Relaxed structures from a DFT study of a free-standing (001) film of 6 cation layers cut from monoclinic (P21/c) ZrO2; 2×1 cell, bare, doped with 2 Sc for Zr and 1 O vacancy per 54 Å² cell

They can include metastable forms, forms that only their symmetry keeps from distorting, and reference structures, such as a clean host or a free molecule. Many lattices were held, and may come from another functional. Learned potentials proposed many of the starting structures, and made any amorphous part.

A film (47 O, 2 Sc and 22 Zr atoms), relaxed in r2SCAN+rVV10:
71
Lattice="10.2594 0 0 0 5.2336 0 0 0 29.3" pbc="T T F"
O 9.264 1.494 6.991
O 6.908 4.35 7.02
O 4.044 4.392 7.053
O 1.084 4.095 7.196
Zr 8.07 0.354 8.013
Zr 5.521 3.404 7.995
Zr 0.117 2.693 8.134
Zr 2.578 4.873 8.271
O 1.658 1.492 8.639
O 6.718 1.768 8.584
O 9.013 4.005 9.132
O 3.924 3.621 9.451
O 3.881 0.953 9.59
O 9.149 1.358 9.669
O 6.387 4.119 9.753
O 1.276 3.848 9.859
Zr 2.641 2.308 10.504
Zr 7.623 2.511 10.476
Zr 10.023 5.014 10.832
Zr 4.838 4.995 10.912
O 6.388 1.169 11.332
O 1.272 1.067 11.374
O 8.461 3.928 11.792
O 3.308 3.866 11.945
O 3.715 1.286 12.204
O 8.825 1.327 12.203
O 0.592 4.15 12.611
O 5.791 4.106 12.604
Zr 7.309 0.238 13.123
Zr 2.157 0.191 13.16
Zr 4.429 2.834 13.538
Zr 9.572 2.819 13.497
O 6.012 1.547 13.995
O 0.894 1.557 14.002
O 2.887 3.947 14.541
O 8.037 3.948 14.451
O 3.292 1.29 14.835
O 8.416 1.288 14.82
O 0.174 3.665 15.29
O 5.3 3.679 15.298
Zr 1.741 2.387 15.808
Zr 6.872 2.391 15.777
Zr 9.159 4.997 16.138
Zr 4.013 5.009 16.187
O 0.443 1.062 16.651
O 5.582 1.071 16.669
O 7.627 3.893 17.081
O 2.471 3.908 17.16
O 2.852 1.342 17.501
O 7.98 1.307 17.463
O 10.057 4.104 17.921
O 4.904 4.153 17.945
Zr 6.439 0.221 18.438
Zr 1.338 0.197 18.459
Zr 8.758 2.801 18.752
Zr 3.538 2.905 18.877
O 10.141 1.318 19.368
O 5.005 1.381 19.43
O 7.293 3.969 19.638
O 2.263 4.207 19.788
O 7.524 1.327 20.172
O 2.404 1.548 20.196
O 9.691 3.6 20.562
O 4.642 3.757 20.587
Sc 3.916 0.346 20.86
Sc 0.641 2.121 21.035
Zr 6.157 2.614 21.195
Zr 8.49 5.019 21.281
O 9.885 0.899 22.135
O 5.069 1.275 22.121
O 7.286 3.847 22.309

A film (47 O, 2 Sc and 22 Zr atoms), relaxed in r2SCAN+rVV10:
71
Lattice="10.2594 0 0 0 5.2336 0 0 0 29.3" pbc="T T F"
O 9.243 1.474 6.994
O 6.881 4.324 7.033
O 4.019 4.358 7.06
O 1.058 4.078 7.204
Zr 8.051 0.33 8.016
Zr 5.497 3.374 8.008
Zr 0.097 2.67 8.139
Zr 2.557 4.85 8.276
O 1.643 1.474 8.64
O 6.7 1.74 8.591
O 8.99 3.98 9.14
O 3.903 3.604 9.46
O 3.864 0.935 9.595
O 9.133 1.333 9.669
O 6.364 4.088 9.767
O 1.255 3.826 9.866
Zr 2.623 2.289 10.51
Zr 7.609 2.486 10.48
Zr 10.004 4.993 10.838
Zr 4.819 4.976 10.92
O 6.37 1.147 11.336
O 1.256 1.043 11.373
O 8.44 3.906 11.8
O 3.287 3.846 11.952
O 3.697 1.269 12.21
O 8.809 1.307 12.2
O 0.57 4.135 12.62
O 5.765 4.095 12.621
Zr 7.291 0.22 13.125
Zr 2.14 0.171 13.164
Zr 4.407 2.815 13.548
Zr 9.553 2.797 13.5
O 0.882 1.544 13.995
O 5.998 1.536 13.997
O 2.865 3.931 14.546
O 8.014 3.93 14.457
O 3.276 1.272 14.841
O 8.403 1.271 14.813
O 0.143 3.624 15.302
O 5.274 3.658 15.32
Zr 1.72 2.363 15.813
Zr 6.862 2.383 15.772
Zr 9.144 4.985 16.139
Zr 3.989 4.993 16.195
O 0.463 1 16.634
O 5.559 1.065 16.667
O 7.586 3.895 17.087
O 2.458 3.882 17.159
O 7.97 1.313 17.448
O 2.841 1.312 17.513
O 10.009 4.116 17.916
O 4.851 4.173 17.998
Zr 6.421 0.24 18.425
Zr 1.328 0.139 18.479
Zr 8.713 2.822 18.757
Zr 3.51 2.853 18.878
O 10.179 1.385 19.299
O 5.033 1.404 19.463
O 7.247 4.02 19.648
O 2.04 3.922 19.765
O 2.433 1.343 20.185
O 7.549 1.396 20.157
O 9.638 3.639 20.543
O 4.551 3.743 20.655
Sc 0.729 2.23 20.92
Sc 4.031 0.384 20.957
Zr 6.195 2.707 21.2
Zr 8.532 5.113 21.272
O 9.951 1.001 22.052
O 5.196 1.321 22.168
O 7.294 3.954 22.306

A film (47 O, 2 Sc and 22 Zr atoms), relaxed in r2SCAN+rVV10:
71
Lattice="10.2594 0 0 0 5.2336 0 0 0 29.4" pbc="T T F"
O 9.211 1.457 7.018
O 3.988 4.346 7.092
O 6.847 4.307 7.062
O 1.027 4.06 7.233
Zr 8.019 0.315 8.04
Zr 5.463 3.36 8.039
Zr 0.066 2.651 8.166
Zr 2.522 4.834 8.308
O 6.666 1.723 8.619
O 1.611 1.457 8.667
O 8.956 3.962 9.166
O 3.866 3.586 9.491
O 3.827 0.917 9.635
O 9.099 1.316 9.693
O 6.328 4.068 9.802
O 1.219 3.806 9.894
Zr 2.586 2.273 10.546
Zr 7.576 2.467 10.508
Zr 9.967 4.977 10.865
Zr 4.781 4.954 10.955
O 1.221 1.022 11.4
O 6.334 1.13 11.37
O 8.403 3.889 11.829
O 3.251 3.825 11.985
O 8.776 1.289 12.222
O 3.659 1.248 12.254
O 0.535 4.118 12.645
O 5.726 4.078 12.659
Zr 7.252 0.206 13.149
Zr 2.103 0.151 13.202
Zr 9.526 2.777 13.527
Zr 4.368 2.797 13.587
O 0.862 1.539 14.017
O 5.956 1.516 14.036
O 7.974 3.903 14.488
O 2.83 3.913 14.584
O 8.359 1.246 14.823
O 3.243 1.254 14.9
O 0.112 3.616 15.318
O 5.232 3.638 15.364
Zr 6.824 2.36 15.807
Zr 1.697 2.356 15.852
Zr 9.069 4.948 16.146
Zr 3.97 4.984 16.254
O 0.381 0.998 16.616
O 5.542 1.04 16.714
O 7.508 3.896 17.117
O 2.41 3.879 17.183
O 7.96 1.288 17.459
O 2.761 1.331 17.599
O 9.955 4.055 17.915
O 4.84 4.172 18.047
Zr 1.242 0.056 18.33
Zr 6.469 0.152 18.411
Sc 8.691 2.746 18.742
Sc 3.517 2.938 18.92
O 10.253 1.36 19.404
O 5.001 1.367 19.479
O 7.291 3.937 19.724
O 2.349 4.438 19.816
O 7.55 1.289 20.184
O 9.777 3.703 20.648
O 2.519 1.805 20.726
O 4.645 3.716 20.748
Zr 3.955 0.353 20.85
Zr 0.591 2.122 21.097
Zr 6.213 2.594 21.193
Zr 8.412 4.978 21.312
O 9.805 0.926 22.22
O 5.214 1.15 22.155
O 7.319 3.765 22.382

A film (47 O, 2 Sc and 22 Zr atoms), relaxed in r2SCAN+rVV10:
71
Lattice="10.2594 0 0 0 5.2336 0 0 0 29.4" pbc="T T F"
O 9.202 1.455 7.001
O 6.84 4.309 7.037
O 3.977 4.347 7.067
O 1.017 4.059 7.212
Zr 8.009 0.314 8.023
Zr 5.455 3.36 8.012
Zr 0.054 2.651 8.147
Zr 2.513 4.834 8.285
O 1.598 1.455 8.649
O 6.657 1.726 8.596
O 8.947 3.963 9.147
O 3.858 3.585 9.467
O 3.818 0.916 9.607
O 9.088 1.316 9.678
O 6.32 4.071 9.773
O 1.21 3.807 9.876
Zr 2.577 2.272 10.521
Zr 7.564 2.47 10.488
Zr 9.96 4.977 10.848
Zr 4.773 4.955 10.927
O 6.328 1.126 11.34
O 1.214 1.022 11.382
O 8.396 3.889 11.81
O 3.242 3.827 11.962
O 3.653 1.248 12.225
O 8.766 1.292 12.213
O 0.522 4.123 12.637
O 5.721 4.073 12.625
Zr 7.243 0.201 13.128
Zr 2.098 0.154 13.182
Zr 9.513 2.782 13.515
Zr 4.363 2.796 13.557
O 0.85 1.542 13.998
O 5.954 1.517 13.998
O 7.967 3.913 14.473
O 2.823 3.906 14.56
O 8.35 1.244 14.824
O 3.234 1.25 14.867
O 0.094 3.611 15.322
O 5.238 3.636 15.324
Zr 6.8 2.338 15.794
Zr 1.694 2.353 15.825
Zr 9.057 4.955 16.133
Zr 3.977 4.972 16.229
O 0.383 0.987 16.602
O 5.536 1.027 16.66
O 7.547 3.834 17.122
O 2.383 3.881 17.156
O 7.97 1.272 17.487
O 2.774 1.333 17.575
O 9.963 4.044 17.936
O 4.813 4.149 17.996
Zr 1.289 0.065 18.31
Sc 6.385 0.118 18.332
Zr 8.635 2.765 18.745
Sc 3.544 2.937 18.905
O 0.011 1.387 19.367
O 5.061 1.387 19.484
O 7.298 4.017 19.728
O 2.354 4.446 19.806
O 7.677 1.44 20.313
O 9.744 3.68 20.626
O 2.539 1.809 20.672
O 4.648 3.731 20.732
Zr 4.001 0.375 20.819
Zr 0.63 2.132 21.079
Zr 6.216 2.633 21.228
Zr 8.43 5.02 21.32
O 9.924 0.884 22.201
O 5.211 1.186 22.167
O 7.311 3.848 22.399

A film (47 O, 2 Sc and 22 Zr atoms), relaxed in r2SCAN+rVV10:
71
Lattice="10.2594 0 0 0 5.2336 0 0 0 29.3" pbc="T T F"
O 0.491 3.237 6.997
O 8.425 0.897 7.108
O 3.364 3.184 7.156
O 6.208 3.763 7.34
Zr 1.864 4.174 8
Zr 9.694 1.999 8.097
Zr 7.33 5.008 8.306
Zr 4.825 2.865 8.44
O 0.766 0.567 8.679
O 5.951 1.14 8.958
O 8.583 3.5 9.116
O 3.44 4.156 9.537
O 3.582 1.602 9.722
O 0.935 3.354 9.707
O 8.669 0.955 9.773
O 6.041 3.793 10.11
Zr 4.733 0.229 10.706
Zr 7.623 2.473 10.745
Zr 10.166 5.008 10.651
Zr 2.522 2.759 10.991
O 1.305 1.023 11.388
O 6.388 1.012 11.58
O 8.615 4.025 11.812
O 3.8 4.1 12.109
O 3.655 1.467 12.285
O 8.875 1.521 12.261
O 0.991 3.908 12.353
Zr 2.251 0.242 13.237
Sc 7.51 0.464 13.293
Zr 9.685 2.959 13.509
Sc 4.462 2.809 13.735
O 6.178 1.796 14.023
O 0.969 1.595 14.059
O 8.203 4.119 14.459
O 2.958 4.031 14.606
O 3.38 1.389 14.842
O 8.575 1.503 14.889
O 5.498 3.998 15.13
O 0.357 3.909 15.206
Zr 1.853 2.547 15.818
Zr 6.982 2.615 15.773
Zr 4.175 5.162 16.17
Zr 9.28 5.163 16.161
O 5.699 1.284 16.699
O 0.484 1.32 16.776
O 7.761 4.108 17.067
O 2.609 4.077 17.164
O 2.992 1.502 17.394
O 8.102 1.479 17.511
O 10.215 4.185 17.925
O 5.091 4.264 17.877
Zr 1.49 0.368 18.418
Zr 6.572 0.37 18.449
Zr 8.989 2.851 18.815
Zr 3.69 3.066 18.821
O 5.046 1.514 19.448
O 10.193 1.218 19.59
O 7.471 4.016 19.604
O 2.46 4.428 19.752
O 2.404 1.763 19.876
O 7.576 1.367 20.16
O 4.712 3.908 20.633
O 9.898 3.603 20.701
Zr 3.764 0.512 21.047
Zr 6.234 2.69 21.155
Zr 0.814 1.967 21.335
Zr 8.549 5.028 21.264
O 5.249 1.314 22.113
O 2.295 0.984 22.271
O 9.679 1.026 22.303
O 7.349 3.892 22.286

A film (47 O, 2 Sc and 22 Zr atoms), relaxed in r2SCAN+rVV10:
71
Lattice="10.2594 0 0 0 5.2336 0 0 0 29.2" pbc="T T F"
O 9.038 1.551 6.986
O 3.838 4.399 7.018
O 6.687 4.417 7.037
O 0.883 4.13 7.155
Zr 7.852 0.418 8.022
Zr 5.31 3.451 8.009
Zr 10.165 2.754 8.112
Zr 2.381 4.91 8.232
O 1.427 1.523 8.629
O 6.51 1.831 8.615
O 8.801 4.057 9.119
O 3.716 3.669 9.421
O 3.685 0.994 9.53
O 8.938 1.411 9.678
O 1.064 3.903 9.808
O 6.18 4.194 9.789
Zr 2.419 2.344 10.446
Zr 7.436 2.59 10.494
Zr 9.825 5.062 10.813
Zr 4.628 5.07 10.918
O 1.043 1.123 11.398
O 6.117 1.353 11.411
O 8.24 4.04 11.786
O 3.094 3.913 11.855
O 3.467 1.309 12.082
O 8.586 1.448 12.222
O 0.434 4.125 12.527
O 5.501 4.372 12.783
Zr 1.998 0.175 13.102
Zr 7.061 0.417 13.189
Sc 4.228 2.767 13.308
Zr 9.371 2.918 13.494
O 0.645 1.515 14.071
O 5.868 1.879 14.163
O 7.952 4.159 14.413
O 2.971 3.892 14.496
O 3.113 1.265 14.626
O 8.271 1.443 14.904
O 0.192 3.859 15.16
Zr 1.685 2.448 15.634
Zr 6.684 2.3 16.017
Sc 3.838 5.123 15.99
Zr 9.097 5.084 16.065
O 5.608 0.675 16.569
O 0.222 1.382 16.914
O 7.743 3.829 16.956
O 2.475 3.916 17.041
O 2.823 1.298 17.159
O 5.133 3.488 17.151
O 7.856 1.177 17.522
O 10.138 4.066 17.786
Zr 1.423 0.114 18.277
Zr 6.403 5.016 18.355
Zr 3.648 2.809 18.511
Zr 9.173 2.491 18.551
O 4.948 1.249 19.153
O 7.583 3.507 19.384
O 10.115 0.802 19.572
O 2.516 4.183 19.559
O 2.355 1.558 19.696
O 5.025 3.897 19.914
O 7.353 0.783 20.099
O 9.974 3.245 20.493
Zr 3.716 0.285 20.76
Zr 6.24 2.384 20.804
Zr 8.57 4.645 21.063
Zr 0.738 1.583 21.262
O 4.982 1.337 21.86
O 2.23 0.52 22.036
O 7.305 3.515 22.032
O 9.58 0.667 22.214

A film (47 O, 2 Sc and 22 Zr atoms), relaxed in r2SCAN+rVV10:
71
Lattice="10.2594 0 0 0 5.2336 0 0 0 29.3" pbc="T T F"
O 9.238 1.473 7.014
O 4.029 4.318 7.08
O 6.88 4.317 7.096
O 1.055 4.07 7.216
Zr 8.064 0.329 8.051
Zr 5.501 3.353 8.065
Zr 0.095 2.668 8.159
Zr 2.567 4.828 8.287
O 1.646 1.461 8.646
O 6.71 1.725 8.645
O 8.983 3.962 9.179
O 3.898 3.58 9.476
O 3.867 0.899 9.615
O 9.149 1.316 9.697
O 1.246 3.808 9.867
O 6.354 4.058 9.858
Zr 2.594 2.261 10.495
Zr 7.635 2.469 10.539
Zr 10.001 4.974 10.88
Zr 4.819 4.962 10.967
O 1.254 1.014 11.411
O 6.321 1.202 11.415
O 3.275 3.796 11.933
O 8.412 3.932 11.856
O 3.659 1.22 12.189
O 8.786 1.341 12.221
O 0.593 4.092 12.616
O 5.666 4.248 12.833
Zr 2.13 0.141 13.219
Zr 7.283 0.293 13.232
Zr 4.376 2.695 13.454
Zr 9.527 2.823 13.559
O 0.873 1.537 14.024
O 6.048 1.753 14.091
O 8.021 3.97 14.505
O 3.193 3.942 14.602
O 3.264 1.316 14.755
O 8.466 1.263 14.845
O 0.262 3.761 15.237
Zr 1.761 2.424 15.804
Sc 7.031 2.269 15.915
Zr 9.151 4.958 16.202
Sc 3.938 5.206 16.266
O 5.651 0.996 16.638
O 0.394 1.168 16.74
O 7.706 3.787 17.093
O 2.427 3.954 17.147
O 2.884 1.372 17.346
O 8.027 1.172 17.52
O 5.001 3.969 17.627
O 10.097 4.027 17.946
Zr 6.391 0.113 18.391
Zr 1.36 0.204 18.398
Zr 3.59 2.943 18.743
Zr 8.858 2.658 18.791
O 4.91 1.333 19.354
O 10.067 1.018 19.593
O 7.367 3.828 19.577
O 2.37 4.285 19.724
O 2.287 1.633 19.823
O 7.442 1.19 20.127
O 4.696 3.829 20.438
O 9.777 3.425 20.668
Zr 3.644 0.38 20.974
Zr 6.14 2.549 21.082
Zr 8.445 4.878 21.217
Zr 0.694 1.8 21.31
O 5.088 1.227 22.051
O 2.178 0.808 22.218
O 7.223 3.751 22.235
O 9.558 0.864 22.286

A film (47 O, 2 Sc and 22 Zr atoms), relaxed in r2SCAN+rVV10:
71
Lattice="10.2594 0 0 0 5.2336 0 0 0 29.4" pbc="T T F"
O 5.996 5.003 7.005
O 8.381 2.006 7.187
O 3.231 0.24 7.357
O 0.405 4.327 7.356
Zr 4.555 4.108 7.988
Zr 7.028 0.984 8.147
Zr 9.449 3.19 8.36
Zr 1.671 0.099 8.531
O 5.767 2.519 8.682
O 8.111 4.637 9.099
O 0.382 1.697 9.265
O 2.832 3.747 9.26
O 5.448 4.956 9.667
O 8.07 1.972 9.9
O 0.36 4.264 10.005
O 2.761 1.187 10.176
Zr 6.678 3.399 10.515
Zr 9.298 0.521 10.801
Zr 1.67 2.854 10.82
Zr 4.212 0.413 11.249
O 5.446 2.05 11.501
O 8.129 4.301 11.685
O 0.653 1.251 11.986
O 3.114 3.966 11.97
O 5.706 4.444 12.312
O 8.409 1.432 12.489
O 0.624 3.769 12.501
O 3.386 1.252 13.023
Zr 4.713 2.881 13.354
Zr 1.854 5.008 13.535
Zr 7.32 5.208 13.494
Zr 9.858 2.403 13.62
O 5.984 1.488 14.201
O 8.432 3.726 14.362
O 3.363 4.025 14.59
O 1.003 1.275 14.667
O 5.909 3.933 14.89
O 8.521 1.139 15.012
O 0.706 3.867 15.076
Zr 7.13 2.426 15.907
Sc 9.591 5.009 16.125
Zr 4.547 4.852 16.184
Sc 1.639 2.494 16.291
O 5.95 0.942 16.771
O 8.079 3.979 16.909
O 3.211 1.093 17.098
O 3.067 3.716 17.201
O 0.547 1.084 17.294
O 8.248 1.309 17.603
O 5.589 3.673 17.555
O 0.502 3.612 17.792
Zr 1.932 5.104 18.377
Zr 7.047 5.085 18.403
Zr 4.158 2.611 18.728
Zr 9.634 2.168 18.826
O 5.469 1.047 19.362
O 8.103 3.501 19.471
O 2.983 3.958 19.728
O 0.396 0.461 19.785
O 2.859 1.305 19.769
O 8.064 0.815 20.158
O 5.374 3.566 20.302
O 0.193 2.978 20.689
Zr 4.291 0.058 20.922
Zr 6.769 2.23 21.005
Zr 9.123 4.491 21.178
Zr 1.296 1.349 21.422
O 5.685 0.966 22.014
O 2.844 0.42 22.217
O 7.841 3.399 22.171
O 10.162 0.431 22.395
